Calculated properties

La4Ti3O12 in R-3, neutral Ti-on-La antisite (9-fold site), 38-atom cell by PBE0 => net spin magnetisation per cell 1 μ_B, largest on-site spin moment 0.646 μ_B
2H-SiC in P63mc, Ga substituting for Si, 5.56% Ga by TPSS (remark: doubtful) => net spin magnetisation per cell 0.324 μ_B, largest on-site spin moment 0.029 μ_B
ordered Cd0.75Zn0.25Se in P3m1, #156, As(Se) (site 1 of 4), As doping level: 6.25% by PBE (remark: doubtful: the moment doesn't fit the electron count, so bands are partly filled on this k-mesh) => net spin magnetisation per cell 0.555 μ_B, largest on-site spin moment 0.313 μ_B
GaAl6As7 in Cm, neutral As vacancy (site 3 of 7), 42-atom cell by PBE (remark: doubtful: the moment doesn't fit the electron count, so bands are partly filled on this k-mesh) => net spin magnetisation per cell 0.758 μ_B, largest on-site spin moment 0.062 μ_B